Relaxed structures from a DFT study of a Ga vacancy near the interface of SiO2 on the polar faces of GaN

They can include metastable forms and reference structures, such as a clean host or a free molecule. Learned potentials proposed many of the starting structures, and made any amorphous part.

A periodic cell (Ga78H6N75O73Si33, charge +2, net moment 1 μB), relaxed in r2SCAN:
265
Lattice="11.4786 0 0 -0.4415 11.4701 0 0.483 -0.349 25.1699" pbc="T T T"
N 2.269 8.852 0.26
N 8.462 7.232 0.458
Ga 4.094 9.45 0.475
N 5.429 8 0.579
N 9.383 4.197 0.671
N 6.258 4.882 0.717
N 3.222 5.76 0.652
N 0.121 6.503 0.669
N 1.918 0.463 0.82
N 1.022 3.483 0.826
N 10.722 9.578 0.83
N 7.726 10.423 0.76
N 10.344 1.207 0.882
N 7.201 1.921 0.869
N 4.103 2.702 0.933
N 4.561 11.09 1.019
Ga 8.027 5.459 1.228
Ga 5.003 6.208 1.22
Ga 1.883 7.088 1.183
Ga 11.132 4.756 1.326
Ga 10.256 7.753 1.252
Ga 7.209 8.6 1.31
Ga 1.05 10.1 1.282
Ga 6.756 0.114 1.412
Ga 3.702 0.88 1.446
Ga 8.991 2.44 1.408
Ga 2.777 4.006 1.387
Ga 0.589 1.71 1.487
Ga 5.877 3.175 1.496
Ga 9.461 10.917 1.49
N 8.057 5.533 3.221
N 1.944 7.082 3.192
N 10.273 7.787 3.233
N 7.305 8.617 3.185
N 2.784 4.009 3.326
N 11.166 4.745 3.287
N 1.065 10.093 3.255
N 6.812 0.166 3.374
N 3.668 0.94 3.408
N 0.609 1.696 3.406
N 8.979 2.474 3.362
N 5.873 3.201 3.413
N 9.439 10.889 3.404
N 4.308 9.199 3.513
N 4.982 8.287 3.655
Ga 0.095 6.529 3.909
Ga 8.464 7.324 3.934
Ga 10.72 9.565 3.945
Ga 1.91 0.403 4.02
Ga 10.307 1.197 4.033
Ga 7.253 1.933 4.036
Ga 4.087 2.737 4.044
Ga 0.999 3.486 3.998
Ga 9.404 4.267 3.961
Ga 6.443 4.915 4.028
Ga 3.135 5.768 3.973
Ga 7.652 10.303 3.996
Ga 2.147 8.774 4.053
Ga 4.637 11.316 4.061
N 1.896 0.399 5.949
N 1.013 3.487 5.918
N 9.382 4.273 5.901
N 6.312 5.023 5.915
N 3.251 5.788 5.871
N 0.152 6.544 5.864
N 8.519 7.302 5.888
N 2.354 8.855 5.925
N 10.764 9.581 5.891
N 7.655 10.343 5.938
N 10.298 1.191 5.968
N 7.186 1.946 5.955
N 4.088 2.723 5.97
N 5.439 8.071 6.038
N 4.559 11.124 5.957
Ga 11.16 4.754 6.547
Ga 1.919 7.051 6.548
Ga 10.275 7.814 6.546
Ga 6.793 0.145 6.612
Ga 3.649 0.919 6.603
Ga 0.596 1.7 6.598
Ga 8.956 2.48 6.563
Ga 5.867 3.233 6.597
Ga 2.759 4.014 6.586
Ga 8.076 5.551 6.61
Ga 5.012 6.334 6.593
Ga 7.176 8.559 6.587
Ga 4.16 9.313 6.615
Ga 1.007 10.113 6.633
Ga 9.423 10.84 6.568
N 6.775 0.154 8.548
N 3.648 0.922 8.532
N 0.614 1.687 8.539
N 8.931 2.47 8.478
N 5.855 3.243 8.521
N 2.722 4.03 8.508
N 11.149 4.731 8.478
N 1.94 7.057 8.451
N 10.275 7.81 8.491
N 9.446 10.828 8.508
N 8.04 5.523 8.56
N 4.993 6.268 8.559
N 7.221 8.575 8.567
N 4.122 9.344 8.582
N 1.02 10.107 8.582
Ga 10.276 1.187 9.047
Ga 0.163 6.536 9.029
Ga 4.056 2.749 9.095
Ga 7.176 1.961 9.165
Ga 0.979 3.477 9.218
Ga 9.379 4.236 9.154
Ga 3.228 5.784 9.215
Ga 8.522 7.301 9.226
Ga 5.471 8.04 9.213
Ga 2.344 8.811 9.181
Ga 10.746 9.553 9.239
Ga 7.687 10.35 9.203
Ga 4.553 11.15 9.165
Ga 1.913 0.416 9.269
Ga 6.271 5 9.273
N 10.236 1.195 10.918
N 0.225 6.532 10.889
N 3.987 2.776 10.968
N 7.128 1.968 11.103
N 9.36 4.215 11.085
N 3.225 5.777 11.126
N 2.377 8.806 11.119
N 7.744 10.381 11.146
N 4.538 11.167 11.132
N 0.902 3.442 11.227
N 8.517 7.277 11.198
N 5.487 8.058 11.241
N 1.931 0.419 11.31
N 6.219 4.968 11.274
N 10.788 9.495 11.26
Ga 4.136 9.353 11.507
Ga 11.107 4.853 11.635
Ga 6.802 0.172 11.735
Ga 0.433 1.583 11.737
Ga 8.924 2.427 11.698
Ga 5.722 3.133 11.749
Ga 10.352 7.602 11.705
Ga 9.538 10.917 11.713
Ga 3.755 1.063 11.776
Ga 2.719 4.013 11.822
Ga 8.02 5.459 11.794
Ga 1.896 7.009 11.82
Ga 7.27 8.625 11.909
Ga 1.091 10.041 11.933
Ga 4.914 6.281 11.986
O 10.63 6.036 13.086
O 10.949 0.325 13.213
O 4.877 2.034 13.209
H 2.725 3.948 13.343
H 1.672 6.922 13.324
O 6.624 -0.172 13.468
O 8.92 1.978 13.453
O 8.178 5.295 13.579
O 7.386 8.928 13.704
O 1.424 9.735 13.673
O 4.773 6.367 13.809
Si 9.805 0.917 14.282
Si 9.597 5.567 14.271
Si 7.052 10.345 14.427
Si 4.939 2.414 14.815
O 8.478 11.108 14.773
O 6.037 3.625 14.881
O 3.13 8.061 14.946
Si 2.365 9.485 14.94
O 3.535 10.627 14.911
O 10.114 4.234 14.999
Si 3.907 6.657 15.145
O 3.477 2.886 15.313
O 9.609 6.816 15.302
O 2.8 5.464 15.362
O 10.559 1.662 15.5
O 5.411 1.189 15.743
O 0.954 3.49 15.718
O 6.073 10.23 15.734
Si 2.475 3.99 15.944
Si 10.867 3.187 15.969
Si 4.701 11.072 15.955
O 7.354 5.805 16.053
Si 6.754 4.282 16.182
O 1.518 9.61 16.299
Si 8.491 6.919 16.452
O 4.769 6.769 16.556
O 7.867 3.248 16.731
O 8.131 8.494 16.658
O 10.446 9.85 16.8
O 5.597 4.414 17.316
O 10.316 3.317 17.509
O 2.647 4.022 17.533
Si 0.438 9.593 17.461
Si 8.979 9.632 17.452
O 4.131 10.821 17.454
O 8.079 10.961 17.675
Si 5.238 5.906 17.866
O 9.082 6.458 17.891
Si 8.784 3.166 18.073
O 0.48 8.159 18.24
O 0.801 10.801 18.503
O 6.562 6.403 18.714
O 8.528 1.783 18.872
Si 2.715 4.829 18.908
O 4.026 5.787 18.929
Si 4.793 -0.176 18.979
Si 7.938 0.287 18.968
O 9.349 9.184 18.98
O 6.348 0.242 19.09
O 8.321 4.333 19.114
O 1.408 5.766 19.119
Si 8.096 5.94 19.069
O 3.927 1.155 19.32
Si 0.941 7.261 19.503
O 3.946 10.02 19.949
Si 1.086 -0.136 20.024
O 2.838 3.657 20.004
O 2.214 7.994 20.188
O 1.555 1.391 20.281
Si 3.031 2.091 20.306
Si 9.366 10.083 20.324
O 8.004 10.979 20.342
O 8.55 6.598 20.476
O 10.579 11.137 20.464
O 11.194 7.11 20.575
Si 2.765 9.352 20.845
O 1.566 10.422 20.997
Si 9.756 7.348 21.246
O 9.441 8.934 21.449
O 3.801 2.156 21.741
O 5.442 0.156 21.848
O 3.173 8.957 22.397
Si 4.835 1.401 22.699
Ga 6.06 10.567 22.713
O 9.716 6.768 22.799
O 1.016 7.641 23.388
O 7.926 -0.283 23.521
O 6.056 2.135 23.478
O 4.915 4.377 23.514
O 11.056 4.562 23.502
O 2.324 5.087 23.508
O 7.05 6.584 23.494
O 9.819 2.184 23.612
O 8.347 4.334 23.599
O 4.374 6.854 23.644
O 5.581 9.056 23.582
O 1.24 1.252 23.736
Si 2.149 8.721 23.651
O 3.87 0.688 23.848
O 8.278 8.663 23.767
O 1.495 10.199 23.828
O 10.015 10.641 23.825
Ga 6.609 3.885 23.884
Ga 0.724 5.899 23.86
Si 8.586 7.084 23.896
Si 9.797 3.731 24.016
Si 3.791 5.366 24.003
Si 5.81 7.505 23.971
Ga 10.964 0.898 24.08
Si 2.367 0.236 24.223
Si 8.535 10.182 24.198
H 7.645 1.529 25.014
H 1.507 3.057 24.973
H 11.148 9.362 24.984
H 4.666 2.31 25.087

A periodic cell (Ga78H6N75O73Si33, charge +1), relaxed in r2SCAN:
265
Lattice="11.4786 0 0 -0.4415 11.4701 0 0.483 -0.349 25.1699" pbc="T T T"
N 2.262 8.837 0.313
N 8.455 7.218 0.477
Ga 4.102 9.372 0.534
N 4.608 11.191 0.599
N 9.368 4.189 0.69
N 6.226 4.872 0.748
N 3.21 5.716 0.718
N 0.112 6.488 0.696
N 1.889 0.449 0.824
N 0.992 3.456 0.837
N 5.395 7.894 0.753
N 10.708 9.561 0.83
N 7.704 10.356 0.802
N 10.306 1.179 0.898
N 7.203 1.915 0.891
N 4.098 2.714 0.959
Ga 7.996 5.444 1.244
Ga 1.881 7.055 1.22
Ga 11.114 4.742 1.344
Ga 10.244 7.733 1.264
Ga 1.032 10.083 1.288
Ga 6.774 0.111 1.407
Ga 3.702 0.886 1.361
Ga 8.983 2.437 1.432
Ga 2.74 3.978 1.427
Ga 7.187 8.54 1.364
Ga 0.553 1.691 1.493
Ga 5.876 3.167 1.518
Ga 4.958 6.123 1.536
Ga 9.437 10.883 1.497
N 8.016 5.517 3.236
N 1.968 7.046 3.215
N 10.276 7.763 3.246
N 7.301 8.593 3.236
N 3.679 0.875 3.337
N 11.142 4.725 3.302
N 1.052 10.067 3.259
N 6.776 0.138 3.353
N 0.599 1.677 3.411
N 8.967 2.456 3.38
N 5.862 3.179 3.429
N 2.76 3.974 3.355
N 9.429 10.87 3.414
N 4.316 9.25 3.494
N 4.992 8.344 3.7
Ga 6.267 5.016 3.946
Ga 3.338 5.76 3.894
Ga 0.123 6.501 3.906
Ga 8.467 7.288 3.944
Ga 10.71 9.541 3.947
Ga 1.908 0.38 3.992
Ga 10.299 1.182 4.034
Ga 7.227 1.936 4.027
Ga 4.074 2.701 4.011
Ga 0.994 3.48 4.001
Ga 9.358 4.266 3.961
Ga 2.143 8.743 4.046
Ga 7.644 10.29 3.997
Ga 4.626 11.306 4.096
N 3.264 5.774 5.843
N 1.899 0.387 5.931
N 4.079 2.698 5.948
N 1.004 3.473 5.924
N 9.372 4.261 5.904
N 6.293 5.02 5.888
N 0.151 6.53 5.867
N 8.517 7.289 5.9
N 2.352 8.843 5.921
N 10.759 9.567 5.894
N 7.647 10.339 5.94
N 10.294 1.177 5.972
N 7.18 1.928 5.95
N 5.428 8.069 6.041
N 4.554 11.118 5.977
Ga 11.151 4.741 6.537
Ga 1.933 7.02 6.518
Ga 10.276 7.796 6.54
Ga 6.791 0.141 6.616
Ga 3.64 0.915 6.604
Ga 0.597 1.688 6.584
Ga 8.95 2.469 6.551
Ga 5.86 3.236 6.559
Ga 2.761 4.014 6.551
Ga 8.049 5.53 6.583
Ga 5.003 6.316 6.582
Ga 7.173 8.55 6.574
Ga 4.147 9.304 6.617
Ga 1.006 10.099 6.618
Ga 9.421 10.829 6.561
N 1.945 7.047 8.434
N 3.646 0.916 8.533
N 0.615 1.676 8.531
N 8.93 2.462 8.47
N 5.852 3.237 8.499
N 2.724 4.023 8.488
N 11.147 4.723 8.473
N 8.035 5.514 8.546
N 10.276 7.803 8.489
N 9.446 10.82 8.504
N 6.774 0.147 8.552
N 4.993 6.265 8.556
N 7.22 8.569 8.559
N 4.12 9.339 8.585
N 1.02 10.1 8.573
Ga 10.276 1.181 9.033
Ga 0.169 6.527 9.009
Ga 7.172 1.961 9.149
Ga 4.057 2.747 9.079
Ga 9.376 4.231 9.136
Ga 0.983 3.469 9.196
Ga 3.228 5.776 9.2
Ga 8.52 7.29 9.207
Ga 5.472 8.034 9.203
Ga 2.341 8.799 9.168
Ga 10.748 9.546 9.228
Ga 7.688 10.343 9.193
Ga 4.551 11.145 9.161
Ga 1.911 0.407 9.261
Ga 6.271 4.992 9.255
N 10.239 1.192 10.906
N 0.233 6.529 10.871
N 3.993 2.771 10.958
N 7.131 1.967 11.092
N 9.363 4.214 11.072
N 3.229 5.771 11.118
N 2.377 8.802 11.11
N 7.75 10.377 11.135
N 4.541 11.162 11.133
N 0.906 3.437 11.214
N 8.52 7.272 11.183
N 5.492 8.057 11.233
N 1.935 0.416 11.302
N 6.224 4.962 11.262
N 10.795 9.493 11.259
Ga 4.137 9.345 11.495
Ga 11.112 4.851 11.612
Ga 6.809 0.17 11.72
Ga 0.437 1.581 11.727
Ga 8.928 2.425 11.681
Ga 5.726 3.13 11.741
Ga 10.356 7.598 11.685
Ga 9.545 10.916 11.699
Ga 3.757 1.06 11.764
Ga 2.722 4.006 11.809
Ga 8.024 5.456 11.78
Ga 1.898 7.003 11.807
Ga 7.278 8.621 11.894
Ga 1.099 10.04 11.931
Ga 4.922 6.277 11.968
O 10.635 6.048 13.062
O 10.976 0.344 13.197
O 4.889 2.042 13.209
H 2.727 3.93 13.331
H 1.673 6.93 13.313
O 8.943 1.992 13.441
O 6.659 -0.155 13.459
O 8.187 5.306 13.568
O 7.417 8.936 13.687
O 1.457 9.769 13.674
O 4.805 6.377 13.792
Si 9.832 0.933 14.267
Si 9.609 5.582 14.251
Si 7.088 10.355 14.409
Si 4.966 2.424 14.814
O 8.516 11.116 14.751
O 6.061 3.641 14.869
O 3.163 8.08 14.912
Si 2.394 9.501 14.941
O 3.562 10.643 14.932
O 10.143 4.25 14.967
Si 3.935 6.674 15.122
O 3.512 2.905 15.326
O 2.824 5.484 15.324
O 9.63 6.831 15.282
O 10.582 1.682 15.485
O 5.443 1.199 15.742
O 0.984 3.503 15.682
O 6.114 10.235 15.714
Si 10.896 3.21 15.943
Si 2.497 4.018 15.923
O 7.371 5.846 16.034
Si 4.748 11.077 15.958
Si 6.78 4.318 16.16
O 1.551 9.594 16.305
Si 8.52 6.95 16.438
O 4.787 6.79 16.538
O 7.907 3.298 16.701
O 8.182 8.527 16.651
O 10.493 9.884 16.824
O 5.624 4.443 17.298
O 10.353 3.361 17.481
O 2.64 4.09 17.51
Si 0.481 9.596 17.483
Si 9.019 9.661 17.468
O 4.226 10.795 17.464
O 8.104 10.982 17.668
Si 5.267 5.934 17.852
O 9.112 6.481 17.872
Si 8.82 3.208 18.046
O 0.499 8.156 18.252
O 0.883 10.785 18.53
O 6.593 6.432 18.692
O 8.568 1.824 18.827
Si 2.742 4.862 18.903
O 4.055 5.818 18.913
Si 4.868 -0.178 18.987
Si 7.999 0.323 18.976
O 9.388 9.212 18.993
O 6.407 0.281 19.132
O 8.352 4.366 19.093
Si 8.128 5.973 19.058
O 3.969 1.152 19.246
O 1.442 5.792 19.169
Si 0.972 7.293 19.539
O 2.89 3.661 19.959
O 4.022 10.045 19.979
Si 1.176 -0.138 20.051
O 2.252 8.047 20.18
O 1.629 1.401 20.271
Si 3.108 2.097 20.25
Si 9.422 10.114 20.344
O 8.13 11.076 20.325
O 8.587 6.625 20.461
O 10.682 11.114 20.5
O 11.225 7.142 20.613
Si 2.853 9.369 20.883
O 1.675 10.464 21.04
Si 9.771 7.375 21.268
O 9.468 8.958 21.464
O 3.954 2.175 21.631
O 5.316 -0.008 22.281
O 3.213 8.89 22.418
Si 4.809 1.447 22.756
O 9.686 6.777 22.811
O 1.032 7.638 23.433
O 6.066 2.137 23.539
O 11.034 4.569 23.52
O 9.761 2.194 23.625
O 4.871 4.317 23.55
O 8.331 4.36 23.628
O 2.306 5.041 23.572
O 7.009 6.544 23.583
O 7.851 -0.261 23.687
O 1.112 1.208 23.731
O 4.344 6.794 23.734
Si 2.187 8.704 23.674
Ga 5.671 10.813 23.731
O 8.211 8.637 23.769
O 1.585 10.209 23.815
O 9.947 10.603 23.83
O 3.693 1.007 23.915
Ga 0.724 5.888 23.895
Si 8.553 7.068 23.917
O 5.481 8.977 23.861
Si 9.773 3.739 24.036
Ga 6.587 3.915 23.961
Ga 10.853 0.867 24.093
Si 3.772 5.309 24.091
Si 5.769 7.418 24.135
Si 2.296 0.277 24.229
Si 8.466 10.149 24.217
H 7.671 1.537 25.035
H 1.483 3.049 24.983
H 11.123 9.337 24.984
H 4.643 2.376 25.112

A periodic cell (Ga78H6N75O73Si33, charge +4, net moment 1 μB), relaxed in HSE06:
265
Lattice="11.4786 0 0 -0.4415 11.4701 0 0.483 -0.349 25.1699" pbc="T T T"
N 2.281 8.893 0.296
N 8.462 7.268 0.469
Ga 4.095 9.491 0.558
N 9.377 4.236 0.699
N 3.268 5.82 0.738
N 0.123 6.533 0.69
N 5.438 8.063 0.653
N 1.919 0.492 0.836
N 1.036 3.523 0.839
N 6.222 4.968 0.807
N 10.719 9.61 0.831
N 7.718 10.47 0.781
N 10.341 1.254 0.881
N 7.168 1.959 0.886
N 4.111 2.73 0.951
Ga 8.013 5.489 1.246
Ga 1.883 7.113 1.191
Ga 10.263 7.779 1.229
Ga 7.219 8.641 1.221
Ga 11.133 4.782 1.329
Ga 1.05 10.13 1.265
Ga 8.98 2.476 1.403
Ga 2.79 4.051 1.401
Ga 5.01 6.332 1.42
Ga 6.773 0.164 1.456
Ga 3.668 0.942 1.49
Ga 0.588 1.752 1.475
Ga 5.868 3.244 1.536
N 4.52 11.001 1.499
Ga 9.477 10.965 1.462
N 1.912 7.092 3.21
N 10.277 7.82 3.233
N 7.468 8.675 3.154
N 2.783 4.05 3.343
N 11.163 4.757 3.295
N 8.065 5.553 3.258
N 1.068 10.122 3.251
N 6.874 0.241 3.405
N 3.622 1.041 3.439
N 0.598 1.719 3.4
N 8.977 2.505 3.363
N 9.451 10.91 3.392
N 5.868 3.279 3.453
N 5.007 6.481 3.521
Ga 0.094 6.525 3.895
Ga 8.55 7.276 3.944
Ga 10.723 9.593 3.937
Ga 4.634 11.38 3.862
Ga 1.893 0.437 4.019
Ga 10.305 1.239 4.016
Ga 7.249 2.025 4.049
Ga 1.006 3.505 3.991
Ga 9.399 4.285 3.963
Ga 3.13 5.789 4
Ga 7.688 10.41 4.005
Ga 4.086 2.802 4.068
Ga 6.376 5.043 4.052
Ga 2.044 8.753 4.055
N 4.934 7.718 4.181
N 5.084 7.777 5.427
N 4.569 11.079 5.802
N 1.888 0.387 5.943
N 0.999 3.466 5.915
N 9.385 4.264 5.909
N 3.192 5.732 5.909
N 0.145 6.526 5.858
N 8.524 7.275 5.896
N 2.322 8.826 5.904
N 10.757 9.571 5.886
N 7.658 10.333 5.932
N 10.296 1.191 5.957
N 7.194 1.929 5.963
N 4.094 2.715 5.99
N 6.349 4.974 5.963
Ga 4.082 9.359 6.487
Ga 6.768 0.143 6.576
Ga 3.652 0.901 6.554
Ga 0.596 1.694 6.603
Ga 8.959 2.473 6.574
Ga 5.881 3.194 6.617
Ga 2.725 3.962 6.612
Ga 11.157 4.729 6.558
Ga 4.961 6.111 6.599
Ga 1.899 7.01 6.567
Ga 10.335 7.794 6.561
Ga 0.994 10.118 6.639
Ga 9.47 10.874 6.576
Ga 8.084 5.499 6.651
Ga 7.53 8.637 6.715
N 4.161 9.292 8.429
N 6.773 0.133 8.508
N 3.66 0.883 8.486
N 0.62 1.669 8.537
N 8.935 2.452 8.482
N 5.856 3.226 8.532
N 2.721 4 8.522
N 11.152 4.712 8.484
N 5 6.269 8.508
N 1.932 7.039 8.454
N 10.273 7.798 8.491
N 9.45 10.807 8.501
N 8.048 5.507 8.582
N 7.22 8.554 8.555
N 1.027 10.087 8.571
Ga 0.161 6.511 9.048
Ga 10.286 1.176 9.057
Ga 4.059 2.713 9.09
Ga 2.36 8.792 9.146
Ga 4.558 11.117 9.126
Ga 7.177 1.944 9.165
Ga 0.978 3.455 9.244
Ga 9.391 4.211 9.176
Ga 3.219 5.759 9.209
Ga 5.46 8.018 9.211
Ga 7.691 10.373 9.217
Ga 1.923 0.4 9.267
Ga 6.278 4.977 9.286
Ga 8.546 7.258 9.265
Ga 10.758 9.535 9.26
N 10.243 1.175 10.915
N 0.225 6.514 10.897
N 3.99 2.747 10.956
N 7.13 1.946 11.092
N 9.366 4.198 11.094
N 3.238 5.759 11.105
N 2.405 8.798 11.073
N 7.753 10.364 11.133
N 4.543 11.138 11.083
N 0.899 3.421 11.241
N 8.521 7.264 11.202
N 5.491 8.046 11.199
N 1.941 0.402 11.293
N 6.22 4.952 11.267
N 10.796 9.474 11.262
Ga 4.147 9.341 11.517
Ga 6.803 0.156 11.728
Ga 8.928 2.406 11.695
Ga 11.11 4.838 11.66
Ga 10.361 7.579 11.741
Ga 9.551 10.903 11.723
Ga 3.765 1.041 11.771
Ga 0.437 1.557 11.756
Ga 5.72 3.108 11.752
Ga 2.727 3.99 11.813
Ga 8.024 5.439 11.807
Ga 1.91 6.998 11.797
Ga 7.273 8.612 11.908
Ga 1.109 10.024 11.922
Ga 4.912 6.26 11.992
O 10.615 6.049 13.085
O 10.957 0.329 13.2
O 4.878 2.022 13.199
H 2.768 3.948 13.337
H 1.69 6.935 13.306
O 8.911 1.949 13.436
O 6.143 11.225 13.435
O 8.184 5.289 13.581
O 1.476 9.71 13.643
O 7.38 8.905 13.691
O 4.755 6.4 13.794
Si 9.801 0.906 14.277
Si 9.596 5.559 14.286
Si 7.039 10.32 14.418
O 8.47 11.088 14.718
Si 4.934 2.397 14.818
O 6.032 3.605 14.888
O 3.541 10.586 14.936
O 10.14 4.217 14.966
O 3.093 8.027 14.977
Si 2.36 9.462 14.955
Si 3.896 6.637 15.152
O 3.472 2.862 15.309
O 2.809 5.427 15.335
O 9.604 6.795 15.321
O 10.55 1.652 15.486
O 5.409 1.163 15.721
O 0.958 3.461 15.711
O 6.078 10.22 15.729
Si 2.472 3.968 15.948
Si 10.87 3.173 15.962
Si 4.703 11.053 15.969
O 7.356 5.778 16.058
Si 6.749 4.259 16.195
O 1.479 9.615 16.281
Si 8.483 6.894 16.471
O 4.766 6.736 16.552
O 7.864 3.231 16.738
O 8.127 8.468 16.675
O 10.429 9.828 16.817
O 5.592 4.393 17.323
O 10.312 3.31 17.492
O 2.63 4.029 17.533
Si 0.424 9.586 17.467
Si 8.967 9.605 17.473
O 4.151 10.827 17.474
O 8.066 10.931 17.691
Si 5.235 5.883 17.87
O 9.075 6.434 17.903
Si 8.789 3.151 18.073
O 0.497 8.157 18.25
O 0.786 10.795 18.505
O 6.559 6.375 18.719
O 8.548 1.765 18.867
Si 2.71 4.822 18.915
O 4.023 5.775 18.929
Si 4.807 -0.171 19
Si 7.945 0.279 18.977
O 9.347 9.17 18.999
O 6.357 0.247 19.117
O 8.326 4.309 19.121
O 1.41 5.762 19.148
Si 8.09 5.911 19.078
O 3.937 1.149 19.359
Si 0.946 7.26 19.515
Si 1.084 -0.144 20.024
O 2.84 3.646 20.005
O 3.968 10.022 19.974
O 2.218 7.991 20.208
O 1.552 1.381 20.289
Si 3.024 2.086 20.321
Si 9.364 10.078 20.333
O 8.01 10.979 20.355
O 8.55 6.575 20.482
O 10.587 11.116 20.486
O 11.194 7.127 20.589
Si 2.771 9.353 20.842
O 1.575 10.42 20.993
Si 9.745 7.351 21.234
O 9.41 8.928 21.462
O 3.761 2.158 21.782
O 5.457 0.216 21.871
O 3.189 8.977 22.405
Si 4.831 1.446 22.723
Ga 6.045 10.588 22.706
O 9.695 6.79 22.803
O 1.037 7.67 23.432
O 6.02 2.206 23.529
O 4.932 4.476 23.542
O 11.055 4.605 23.54
O 7.017 6.66 23.529
O 7.891 -0.262 23.552
O 9.805 2.24 23.643
O 2.352 5.12 23.619
O 8.337 4.412 23.678
O 4.356 6.94 23.736
Si 2.175 8.746 23.658
O 1.255 1.276 23.765
O 8.27 8.696 23.816
O 5.548 9.163 23.752
O 3.909 0.685 23.899
Ga 6.595 3.959 23.934
Ga 0.742 5.927 23.868
Si 8.574 7.107 23.892
O 1.519 10.221 23.854
O 10 10.694 23.855
Si 9.79 3.786 24.043
Si 5.795 7.574 24.049
Ga 10.967 0.953 24.063
Si 3.817 5.433 24.088
Si 2.385 0.26 24.234
Si 8.525 10.226 24.203
H 7.599 1.58 25.033
H 1.53 3.106 24.987
H 11.154 9.388 24.986
H 4.696 2.342 25.107
